Simulation summary

BaGa2Se2S2 (Cccm) was studied in r2SCAN+rVV10, where its mean on site force constant (Ba) equals 64 N/m, its mean on site force constant (Ga) equals 176 N/m, its mean on site force constant (Se) equals 123 N/m and its mean on site force constant (S) equals 125 N/m.

HfAu2 (I4/mmm) was studied in DFT (r2SCAN), where its rms displacement along one axis at 0 K (Hf) equals 0.031 Å and its rms displacement along one axis at 0 K (Au) equals 0.033 Å.